| Compound | Symmetry | Case | Method | Remark | Result | measured |
|---|---|---|---|---|---|---|
| FeIn4 | Im-3m | - | optB86b-vdW | - | spin polarisation near the Fermi level 48.45 %; elastic constant C11 125.3 GPa; elastic constant C12 33.41 GPa; elastic constant C44 30.70 GPa; largest spin moment on one atom 1.788 μB | - |
| BiZrEr | P4/nmm | - | hybrid DFT (HSE06) | - | spin polarisation near the Fermi level -81.68 %; largest spin moment on one atom 2.213 μB | - |
| CeAu2Si2 | I4/mmm | - | DFT (PBEsol) | - | spin polarisation near the Fermi level 71.67 %; largest spin moment on one atom 0.550 μB | ordered moment 1.29 μB (for Ce, neutron diffraction) |
| CoRu4V5 | P4/mmm | - | DFT (PBEsol) | - | spin polarisation near the Fermi level -7.70 %; largest spin moment on one atom 0.882 μB | - |
| MnAs2Se2 | P-3m1 | - | rev-vdW-DF2 | doubtful | spin polarisation near the Fermi level -19.19 % | - |
| Ba6Re2N6O | R-3 | +0.8% biaxial strain in the (0001) plane | DFT (PBEsol) | - | spin polarisation near the Fermi level -2.35 %; largest spin moment on one atom 0.027 μB; energy relative to the unstrained cell 1.190 meV/atom; mean in-plane stress, positive in tension 1.077 GPa | - |
| Mn3WO8 | P2 | - | r2SCAN-L | not the ground state | spin polarisation near the Fermi level 92.95 %; largest spin moment on one atom 3.519 μB | - |
| Pt5Cr | P4/mmm | - | DFT (PBEsol) | - | spin polarisation near the Fermi level 4.47 %; shear modulus (Hill average) 99.79 GPa; Young's modulus (Hill average) 268.3 GPa; elastic constant C11 506.7 GPa; elastic constant C12 151.9 GPa; elastic constant C13 217.9 GPa | - |